DFT results

When the gas-phase reaction AlF3(NMe3) → AlF3 + NMe3 is calculated with PBE0-D3(BJ), the Al-N bond distance to the departing ligand in the reactant complex is 1.984 Å, the total bond order to the leaving ligand (Wiberg-Mayer analysis) is 0.39, the inverse compliance constant of the breaking bond is 161 N/m, the QTAIM charge of the leaving ligand in the reactant is 0.06 e and the unrelaxed electronic dissociation energy is 239 kJ/mol.
We ran PBE0-D3(BJ) on the gas-phase reaction Al(iPr-fmd)3 → Al(iPr-fmd)2 + iPr-fmd (iPr-fmd: N,N'-diisopropylformamidinato) and found that its Al-N bond distance to the departing ligand in the reactant complex is 2.011 Å, its total bond order to the leaving ligand (Wiberg-Mayer analysis) is 0.87, its QTAIM charge of the leaving ligand in the reactant is -0.84 e and its unrelaxed electronic dissociation energy is 504 kJ/mol.
When the gas-phase reaction Al(NH2)(NMe2)2 → Al(NH2)(NMe2) + NMe2 is calculated with PBE0-D3(BJ), the Al-N bond distance to the departing ligand in the reactant complex is 1.776 Å, the total bond order to the leaving ligand (Wiberg-Mayer analysis) is 0.84, the inverse compliance constant of the breaking bond is 377 N/m, the QTAIM charge of the leaving ligand in the reactant is -0.81 e and the unrelaxed electronic dissociation energy is 377 kJ/mol.
When the gas-phase reaction Al(acnac)3 → Al(acnac)2 + acnac (acnac: 4-methylamino-3-penten-2-onato) is calculated with PBE0-D3(BJ), the Al-N bond distance to the departing ligand in the reactant complex is 2.019 Å, the Al-O bond distance to the departing ligand in the reactant complex is 1.886 Å, the total bond order to the leaving ligand (Wiberg-Mayer analysis) is 0.86, the QTAIM charge of the leaving ligand in the reactant is -0.86 e and the unrelaxed electronic dissociation energy is 581 kJ/mol.
When the gas-phase reaction AlMe3(NCMe) → AlMe3 + MeCN (NCMe: acetonitrile) is calculated with PBE0-D3(BJ), the Al-N bond distance to the departing ligand in the reactant complex is 2.058 Å, the total bond order to the leaving ligand (Wiberg-Mayer analysis) is 0.42, the inverse compliance constant of the breaking bond is 79 N/m, the QTAIM charge of the leaving ligand in the reactant is -0.01 e and the unrelaxed electronic dissociation energy is 94 kJ/mol.
We ran PBE0-D3(BJ) on the gas-phase reaction AlBr3(NHMe2) → AlBr3 + HNMe2 and found that its Al-N bond distance to the departing ligand in the reactant complex is 1.998 Å, its total bond order to the leaving ligand (Wiberg-Mayer analysis) is 0.42, its inverse compliance constant of the breaking bond is 148 N/m, its QTAIM charge of the leaving ligand in the reactant is 0.02 e and its unrelaxed electronic dissociation energy is 226 kJ/mol.
We ran PBE0-D3(BJ) on the gas-phase reaction AlEt3(NCMe) → AlEt3 + MeCN (NCMe: acetonitrile) and found that its Al-N bond distance to the departing ligand in the reactant complex is 2.051 Å, its total bond order to the leaving ligand (Wiberg-Mayer analysis) is 0.43, its inverse compliance constant of the breaking bond is 80 N/m, its QTAIM charge of the leaving ligand in the reactant is -0.01 e and its unrelaxed electronic dissociation energy is 100 kJ/mol.
We ran PBE0-D3(BJ) on the gas-phase reaction AlMe2Cl(NHMe2) → AlMe2Cl + HNMe2 and found that its Al-N bond distance to the departing ligand in the reactant complex is 2.044 Å, its total bond order to the leaving ligand (Wiberg-Mayer analysis) is 0.40, its inverse compliance constant of the breaking bond is 119 N/m, its QTAIM charge of the leaving ligand in the reactant is 0.02 e and its unrelaxed electronic dissociation energy is 173 kJ/mol.
When the gas-phase reaction AlCl2(NC4H8) → AlCl2 + NC4H8 (NC4H8: pyrrolidino) is calculated with PBE0-D3(BJ), the Al-N bond distance to the departing ligand in the reactant complex is 1.746 Å, the total bond order to the leaving ligand (Wiberg-Mayer analysis) is 0.92, the inverse compliance constant of the breaking bond is 429 N/m, the QTAIM charge of the leaving ligand in the reactant is -0.77 e and the unrelaxed electronic dissociation energy is 389 kJ/mol.
We ran PBE0-D3(BJ) on the gas-phase reaction AlMe2Cl(NH2Me) → AlMe2Cl + MeNH2 and found that its Al-N bond distance to the departing ligand in the reactant complex is 2.041 Å, its total bond order to the leaving ligand (Wiberg-Mayer analysis) is 0.40, its inverse compliance constant of the breaking bond is 118 N/m, its QTAIM charge of the leaving ligand in the reactant is 0.02 e and its unrelaxed electronic dissociation energy is 163 kJ/mol.
We ran PBE0-D3(BJ) on the gas-phase reaction Al(NMe2)3 → Al(NMe2)2 + NMe2 and found that its Al-N bond distance to the departing ligand in the reactant complex is 1.777 Å, its total bond order to the leaving ligand (Wiberg-Mayer analysis) is 0.85, its inverse compliance constant of the breaking bond is 375 N/m, its QTAIM charge of the leaving ligand in the reactant is -0.81 e and its unrelaxed electronic dissociation energy is 379 kJ/mol.
We ran PBE0-D3(BJ) on the gas-phase reaction AlMeCl2(NH2Me) → AlMeCl2 + MeNH2 and found that its Al-N bond distance to the departing ligand in the reactant complex is 2.010 Å, its total bond order to the leaving ligand (Wiberg-Mayer analysis) is 0.41, its inverse compliance constant of the breaking bond is 137 N/m, its QTAIM charge of the leaving ligand in the reactant is 0.03 e and its unrelaxed electronic dissociation energy is 188 kJ/mol.
We ran PBE0-D3(BJ) on the gas-phase reaction Al(NEtMe)3 → Al(NEtMe)2 + NEtMe and found that its Al-N bond distance to the departing ligand in the reactant complex is 1.780 Å, its total bond order to the leaving ligand (Wiberg-Mayer analysis) is 0.85, its inverse compliance constant of the breaking bond is 369 N/m, its QTAIM charge of the leaving ligand in the reactant is -0.81 e and its unrelaxed electronic dissociation energy is 383 kJ/mol.